DFT results

With GGA-PBE, we obtain for a neutral Ga vacancy in YIn2GaN4 in Cm (32-atom cell, from the pure elements) an E_form of 6.4 eV. With GGA-PBEsol, we obtain for WP in P-6m2, No. 187 a ΔEf of -0.5 eV atom⁻¹. Calculations on the AuSn2(111) surface in Fm-3m, No. 225 (11.6 Å film) with GGA-PBEsol yield a WF of 4.1 eV. With r²SCAN, we obtain for the SnSi2Ge3(11-20) surface in P3m1, No. 156 (6.0 Å film, hydrogen-capped) an E_vac − E_CBM of 3.1 eV. With revPBE, we obtain for the v_{P}^{0} defect (next to 3 Al and 1 In) in InAl4P3As2 in Cm, No. 8 (30-atom cell) (remark: doubtful) a net μ_spin per cell of 0.333 μ_B and a largest on-site spin moment of 0.028 μ_B. With MACE-MPA-0+D3(BJ) (machine-learned potential), we obtain for the N_{S} defect (site 1 of 2) in Mo4S2Se5Te in P3m1, No. 156 (1 in 6) a substitution energy E_sub of 2.2 eV. With GGA-PBE, we obtain for the (110) surface of Co3Pd2 in I4/mmm (3.7 Å film) (remark: doubtful: it includes the strain energy of another functional's geometry) a surface formation energy of 2.0 J/m2. With PBE+D3(BJ), we obtain for the (0001) surface of alpha-quartz GeO2 in P3121 (9.5 Å film) a calculated bandgap energy of 3.7 eV. As measured, bulk GeO2 (hexagonal, quartz type, P3121) has a band gap of 6.6 eV. With HSE03, we obtain for the thortveitite-type Mg2As2O7(110) surface in C2/m, No. 12 (15.5 Å film) an ionisation energy of 8.7 eV. With GGA-PBEsol, we obtain for the Co2Cu(001) surface in C2/m, No. 12 (11.3 Å film) (remark: doubtful: it includes the strain energy of another functional's geometry) a surface formation energy of 2.2 J/m2. With GGA-PBEsol, we obtain for InGaO3 in Cm, No. 8 an avg. distance from In to its 4 NNs of 2.090 Å. With GGA-PBEsol, we obtain for the D019 Ti3Sn(0001) surface (4.7 Å film) a WF of 4.3 eV. Calculations on a slab cut parallel to the (110) plane of RhPd (about 8 Å thick ({100} on the underlying cubic axes), with Pt for the outermost Pd) with GGA-PBEsol yield a D(E) averaged from about 0.2 eV below to about 0.2 eV above EF of 1.948 states/eV per atom. With GGA-PBEsol, we obtain for the N_{i}^{0} defect in Al3NO3 in R-3m, No. 166 (28-atom cell, from the pure elements) (remark: doubtful) an E_form of 5.5 eV. Calculations on the v_{Si}^{0} defect in stishovite (SiO2) in P4_2/mnm, No. 136 (48-atom cell) with HSE (remark: doubtful: differences from other cells or methods may come from unequal k-meshes, smearings or other settings) yield a net μ_spin per cell of 4 μ_B and a largest on-site spin moment of 0.435 μ_B. Calculations on Al2PSb in P-4m2, No. 115 with GGA-PBEsol yield a cell length a of 4.105 Å, a cell parameter along the c axis of 5.828 Å, a density of 3.494 g/cm3, a mean NN distance of 2.473 Å and an avg. distance from P to its 4 NNs of 2.425 Å. Calculations on MgInAl10 in C2/m with revTPSS yield a calculated bandgap energy of 0.0 eV. With LDA, we obtain for rutile (TiO2) a ΔEf of -3.4 eV atom⁻¹. Experiment gives it a formation enthalpy of -942 kJ/mol (rutile, 298 K). With r²SCAN+rVV10, we obtain for the v_{P}^{0} defect in LiNiP2O7 in C2, No. 5 (33-atom cell) a D(E) averaged from about 0.4 eV below to about 0.4 eV above EF of 0.210 states/eV per atom, a spin polarization around the Fermi energy of -21.86 %, a net μ_spin per cell of 3.908 μ_B and a largest on-site spin moment of 1.604 μ_B. With PET-OMat-S (machine-learned potential), we obtain for the Cu_{Zr} defect in HfZrO4 in P-4m2, No. 115 (1 in 4) a substitution energy E_sub of 11.3 eV. With MACE-MPA-0+D3(BJ) (machine-learned potential), we obtain for the K2Sn2AsSb(11-20) surface in P3m1, No. 156 (4.3 Å film) a surface formation energy of 0.5 J/m2. Calculations on Cd2Hg2ZnTe5 in R3m, No. 160 with r²SCAN yield a ΔEf of -0.4 eV atom⁻¹. Calculations on the Ni3Sn2(100) surface in Pnma, No. 62 (7.1 Å film) with GGA-PBEsol yield a mean NN distance of 2.502 Å, a film thickness t from the outermost nuclear positions of 6.141 Å and a separation of the closest pair of atoms of 2.398 Å. With GGA-PBE, we obtain for a slab cut parallel to the (010) plane of Ga2AlNP2 (about 7 Å thick (on the ordered crystal's own axes), with Sb for the outermost P) an E_vac − E_CBM of 3.6 eV. With MACE-MPA-0 (machine-learned potential), we obtain for the P_{S} defect in Nb2SSe3 in P3m1, No. 156 (1 in 4) (remark: doubtful: it includes the strain energy of another functional's geometry) a substitution energy E_sub of 1.9 eV. With r²SCAN, we obtain for CSi3 in Pm, No. 6 a D(E) averaged from about 0.4 eV below to about 0.4 eV above EF of 0.158 states/eV per atom. Calculations on ZrMoN2 in P-6m2 with GGA-PBE yield a D(E) averaged from about 0.4 eV below to about 0.4 eV above EF of 0.420 states/eV per atom. With HSE, we obtain for the InSb(110) surface (11.6 Å film) an ionisation energy of 4.9 eV. Experimentally, the (110) surface of InSb (F-43m) has an ionisation energy of 4.77 eV (single crystal, (110) face, photoelectric threshold). Calculations on Ti2Ni2GeSi in P2_1/m, No. 11 with GGA-PBE (remark: doubtful: the average over energy may be far from the value at the Fermi level itself, and can even change the other way) yield a D(E) averaged from about 0.4 eV below to about 0.4 eV above EF of 0.574 states/eV per atom. With SCAN, we obtain for the In_{Cd} defect in spinel CdCr2O4 (1 in 4) (remark: doubtful: it includes the strain energy of another functional's geometry) a substitution energy E_sub of 0.7 eV. With SevenNet-l3i5+D3(BJ) (machine-learned potential), we obtain for the H_{i}^{0} defect in C40 WSi2 (27-atom cell, W-rich) an E_form of 1.4 eV. With GGA-PBEsol, we obtain for Pb2SSe in P3m1 a volume per atom of 33 Å³/atom.